Compound, Symmetry, System, Method, Remark, Result
H interstitial in an amorphous Ga-Zn mixed oxide (Ga:Zn = 1:1 by moles of metal), -, sample average, HISS + transition-state theory with r2SCAN prefactors, "a learned potential made the glass; the activation energy is too high, to judge by measurements", log10 of the defect diffusion coefficient in cm²/s for charge state +1 at 100 °C -18.5; log10 of the defect diffusion coefficient in cm²/s for charge state +1 at 200 °C -14.9; log10 of the defect diffusion coefficient in cm²/s for charge state +1 at 300 °C -12.5
"amorphous Si30B8O72 (borosilicate glass, 4 B : 15 Si)", -, "reaction Si-O + NH3 → Si-NH2 + H-O of one molecule with one Si-O bond, one 1.61 Å bond taken as typical, in a 148° Si–O–Si linkage with 4 O on the attacked Si and 2 Si on the leaving-group O, once the product has formed", r2SCAN+rVV10, the glass is a bond-switching model, Bader charge on the attacked Si atom 3.23 e; Bader charge of the leaving oxygen -1.50 e; partial charge (Bader) on the molecule's N -1.62 e; Bader charge on the transferred H atom 0.65 e
gas-phase reaction In(NMe2)(OiPr)2 → In(NMe2)(OiPr) + OiPr, -, -, a collision-limit estimate on PBE0-D3(BJ), not checked against measurements, upper-limit estimate of log10(k∞ / s⁻¹) at T = 400 °C -0.9
second transition state in the aqueous cleavage of the Si-N bond of SiF2-NH in the ring SiF2NH(SiH2NH) (a cluster model of silicon nitride) by OH⁻, -, "3 further explicit waters, etchant at 1 mol/L, associative path; at this point: Si-N breaks and 2 H transfers", B3LYP-D4/C-PCM, -, Si–N distance to the leaving group 1.972 Å; unsigned wavenumber of the imaginary mode 1050 cm^-1
Ca-substituted polar orthorhombic Hf0.25Zr0.75O2 with Ca on 6.25% of cation sites and 3.12% of the O sites vacant to compensate it, -, "zero stress, single Zr23Hf7Ca2O62 SQS cell, homogeneous polarization switching with polar and spacer layers interchanged", DFT (LDA), not checked against measurements, "transition-state energy for polarization switching, relative to the initial polar state 46.9 meV per formula unit; reaction energy of polarization switching, E_final − E_initial, without dopant rearrangement 44.8 meV per formula unit; half of the polarisation reversal 2P_s along the c-axis 46.0 μC cm⁻²"
GaAlAs2 (P-4m2) with C on 6.25% of the Al sites (6.8×10²⁰ cm⁻³), -, "ordered alloy, periodic array of neutral dopants, at the undoped r2SCAN lattice, no spin-orbit coupling", TASK on r2SCAN geometries, not checked against measurements; one dopant per cell can't show mixed charge states, number of free charge carriers in the host bands per impurity atom 0.00
amorphous SiO2 with 4.1 OH per nm², -, "O atom (in C2H7O3Si; bonded to C and Si) of the adsorbed product of the step O-Si(OMe)3* + H2O → O-Si(OH)(OMe)2* + MeOH (earlier: Si(OMe)4 binds at O-H and loses OMe as MeOH), coverage 0.69 per nm²", HSE06 ΔSCF on r2SCAN+rVV10 geometries, "not checked against measurements; one small patch, and a learned potential made the glass; the surface is metastable, as it has a lower form; the product may have lower forms", core-level O 1s binding-energy shift (relative to O bonded to C and Si in gaseous Si(OMe)4) 0.03 eV
CdTe, -, "hydrogen–indium defect pair (H_i–In_Cd), charge 0, C3v symmetry, local vibrational mode: the highest of 3, mainly a stretch of In-H", DFT (r2SCAN), -, mode kinetic energy fraction on the defect H 0.99; tilt of the defect H atom's oscillation direction away from ⟨111⟩ 0 deg
tetragonal GeO2, -, "manganese replacing germanium (Mn_Ge), charge -1, spin 2, about D2h symmetry, nucleus: Ge with 6 O at 1.81 to 1.92 Å, 3.45 Å from the atom with the most spin, mean of 4 alike", hybrid DFT (HSE06), -, ⁷³Ge quadrupolar coupling constant 34.4 MHz; η 0.46; N↑ − N↓ in the atom's Voronoi cell 0.004 electrons; integrated s spin density inside the atomic PAW sphere 0.002 electrons; Np↑ − Np↓ in the atom's PAW sphere 0.002 electrons; d-projected spin magnetization within the atom's PAW sphere 0.001 electrons
non-crystalline In–Ga–Zn oxide with [In]:[Ga]:[Zn] = 3:2:1, -, "Zn atom (bonded to 5 O; 3.63 Å from the defect) at interstitial H (charge -1; as a hydroxyl; nearest metals Ga at 2.5 Å, Ga at 2.6 Å, Ga at 2.6 Å, In at 2.8 Å and In at 2.8 Å)", LAK on r2SCAN geometries, "such values missed their lab check; a learned potential made the glass; it may ionize in a larger cell; metals trap two of the electrons, and in HSE06 such forms are almost never as stable as charge +1; includes a lasting rearrangement of the glass", ⁶⁷Zn NQCC (C_Q) -11.8 MHz
homogeneous gas-phase protolytic reaction between Al(C2H5)2F and HF producing Al(C2H5)F2 and C2H6, -, -, ωB97X-D3(BJ), -, molar activation entropy from infinitely separated reactants along the singlet reaction path at 1 bar and 298 K -150.4 J/(mol K); zero-point energy of the singlet transition state relative to the separated reactants 4.3 kJ mol⁻¹
porous organosilicate glass (SiCOH) with a CH3:Si ratio of 2:3 (Si27C18O45H54 model), -, "reaction Si-O + H2S → Si-SH + H-O of one molecule with one Si-O bond, breaking one 1.61 Å bond, chosen for its low saddle-point energy, between an attacked Si with 4 O ligands and a leaving O linking 2 Si at an angle of 146°", PBE0-D3(BJ) on r2SCAN+rVV10 geometries, the glass is a bond-switching model, "theoretical Eg (Γ point, unreacted cell without the molecule) 7.70 eV; theoretical Eg(Γ) of the cell in the reactant complex 6.58 eV; theoretical Eg (Γ point, TS) 6.18 eV; theoretical Eg (supercell, Γ, product state) 6.62 eV"
reactant complex (RC) of the gas-phase abstraction reaction Sn(N(CH3)2)4 + OH → Sn(CH3NCH2)(N(CH3)2)3 + H2O, -, multiplicity: doublet, PBE0-D3(BJ)//ωB97X-D3(BJ), not checked against measurements, enthalpy change from the free reactants at 298 K -168.1 kJ mol⁻¹
a shorted capacitor of tetragonal (P4mm) PbZr0.5Ti0.5O3 (001) between O-ended IrO2(101) electrodes, -, "11 cation planes thick, ending in (Zr,Ti)O2, ordered alloy, rutile IrO2 strained to fit the film, abrupt single-domain model, at the interface that the polarization points toward", r2SCAN+rVV10, not checked against measurements; the electrode is strained by up to 5.9%; an electrode reconstructed; the film reconstructed here, "number of contacts per unit area between film Ti and electrode O atoms 3.1 per nm²; minimum d(Ti–O) across the interface (film Ti, electrode O) 1.78 Å; avg. contact length, film Ti to electrode O 1.82 Å; number of contacts per unit area between film Zr and electrode O atoms 5.2 per nm²; minimum d(Zr–O) across the interface (film Zr, electrode O) 1.98 Å; avg. contact length, film Zr to electrode O 2.18 Å"
pristine m-ZrO2(-111), -, "ordered monolayer of the thiol C4H10S (R-SH → RS* + H*, R = butyl, H* on a surface anion), coverage 4.51 molecules nm⁻², 2 per surface cell", rev-vdW-DF2, "this kind of calculation missed its lab check; such changes were mostly too negative; protons moved, so the layer isn't quite the equation's product", Φ_coated − Φ_uncoated (step in E_vac at zero band bending) -1.39 eV
GaAs, -, "sulfur–arsenic defect pair (S_As–As_Ga), in the q = +1 charge state", DFT (r2SCAN), -, Bader partial charge q on one arsenic atom lying 1.5 Å from the defect center 0.17 e; q_Bader(Ga) averaged over 3 atoms 3.0 Å from the defect center 0.78 e; q_Bader(As) averaged over 3 atoms 3.4 Å from the defect center -0.50 e; q_Bader(Ga) averaged over 5 atoms 4.3 Å from the defect center 0.67 e; q_Bader(As) averaged over 3 atoms 4.9 Å from the defect center -0.65 e
amorphous Ga-Zn mixed oxide with a molar Ga-to-Zn ratio of 2:1, -, "O atom (neighbours Ga at 1.86 Å (which has 4 O), Ga at 1.98 Å (5 O), Ga at 2.00 Å (4 O), Ga at 2.14 Å (4 O); 3.1 Å from the defect) at an O vacancy (charge +1; the missing O was bonded to 2 Ga and 1 Zn; nearest metals Ga at 1.7 Å, Zn at 2.3 Å, Ga at 3.1 Å, Ga at 3.3 Å and Ga at 3.4 Å)", LAK on r2SCAN geometries, a learned potential made the glass; it may ionize in a larger cell; this form is never the stable one in HSE06, local s spin magnetization inside the PAW sphere 0.007 electrons; np↑ − np↓ within the atomic PAW sphere 0.043 electrons
near-interface V_Si for HfO2/SiO2 on Si0.75Ge0.25(001) with the in-plane lattice constant of Si, -, "1.6 Å into the Si0.75Ge0.25 from interface 4, the lower (001) face of Si0.75Ge0.25 against SiO2, at a site bonded to 4 Si, Fermi level at the VBM of Si0.75Ge0.25, against Si", HISS, one site in one model; includes a wider rearrangement of the stack; not checked against measurements, formation energy (q = -1) 3.53 eV; formation energy (q = -2) 4.79 eV
"AlF2I adsorbate on NiAl(100), Al-terminated", -, -, detailed balance with unit sticking on r2SCAN+rVV10//rev-vdW-DF2, the same calculation in rev-vdW-DF2 missed its lab check on binding energies, log10 of the desorption rate constant in s⁻¹ at 200 °C -15.8; log10 of the desorption rate constant in s⁻¹ at 300 °C -10.1; log10 of the desorption rate constant in s⁻¹ at 400 °C -6.1
the gas-phase ligand exchange NbF5 + In(CH3)3 → Nb(CH3)F4 + In(CH3)2F, -, -, ωB97M-V//ωB97X-D3(BJ), -, Eckart κ(T) for the highest transition state at T = 100 °C 1; Eckart κ(T) for the highest transition state at T = 200 °C 1; Eckart κ(T) for the highest transition state at T = 300 °C 1; Eckart κ(T) for the highest transition state at T = 400 °C 1
bilayer of BiTeBr (Te-Bi-Br from the bottom) in AbC BcA stacking, -, "sites labeled bottom to top, uppercase for anions and lowercase for cations", HSE06-D3(BJ) on r2SCAN+rVV10 geometries, "not checked against measurements; sensitive to the layer spacing, which this method didn't relax", relative energy with respect to AbC AbC stacking 15.55 meV per unit cell
underdense amorphous InGaZnO4 of density 5.53 g/cm³, -, "In atom (with a share of the trapped electrons; neighbours O at 2.22, 2.23 and 2.26 Å; H at 1.82 Å; nearest metal In at 2.84 Å; 1.82 Å from the defect) at an O vacancy with one H 2.5 Å away (charge -1; as H on metal; the missing O was bonded to 4 In; the metals nearest to the vacant site are In at 1.9 Å, In at 2.0 Å, In at 2.5 Å, In at 2.7 Å and Ga at 3.6 Å)", DFT (r2SCAN), "a learned potential made the glass; metals trap two of the electrons, and in HSE06 such forms are almost never as stable as charge +1; includes a lasting rearrangement of the glass", defect-induced increase in the s-electron population of the atom's sphere 0.12
NbSi2, P6222, beryllium interstitial defect (Be_i), PBEsol on r2SCAN geometries, not checked against measurements, Be defect formation energy (reference: elemental bulk Be) 1.35 eV
InGaZnO4 (R3m) with Tl on 6.25% of the Ga sites (7.7×10²⁰ cm⁻³), -, "crystal with Ga and Zn in separate layers, periodic array of neutral dopants, at the undoped r2SCAN lattice, site symmetry 3m", DFT (r2SCAN), not checked against measurements, average Tl nearest-neighbor distance 2.149 Å; smallest interatomic separation between Tl and its nearest neighbors (NN) 2.127 Å; maximum nearest-neighbor (NN) distance d_max of Tl 2.156 Å; distance of Tl from the ideal lattice position 0.04 Å; mean radius R1 of the replaced atom's first coordination shell in the dopant-free host 1.932 Å